formula & space group & system & method & average outward breathing displacement of the defect's nearest neighbours [Å] & maximum host-atom displacement [Å] \\
\hline
CsRbHgF6 & P3m1 & neutral F vacancy (3-fold site), 27-atom cell & DFT-r2SCAN & -0.030 & 0.566 \\